Calculated properties

* BeZnGeTe4 [I-4]: WC E_form -0.20 eV per atom
* TiVCo2As2 [P-4m2]: PBEsol density of electronic states g(E) within roughly 0.2 eV on either side of the Fermi level 0.724 states/eV per atom, near-EF spin polarization 76.87 %, isotropic shear modulus μ (Hill approximation) 85.27 GPa, E_VRH 221.4 GPa, elastic modulus C11 298.9 GPa, elastic modulus C12 119.6 GPa
* BeGePAs [Cc]: PBEsol compression modulus 82 GPa
* Tl3InP2As2 [C2]: PBEsol compression modulus 52 GPa
* Hf2ZrAlC4 [Pmmm]: optPBE-vdW E_form -0.59 eV per atom
* D019 WCo3: PBEsol (remark: without LO-TO splitting) maximum zone-center phonon frequency (no LO-TO splitting) 310 cm⁻¹
* BaMg2SbBi [P3m1]: r2SCAN average electron effective mass 0.33 m_e
* Fe3Al2Pb [P-3m1]: PBEsol net spin moment 0.17 μ_B/atom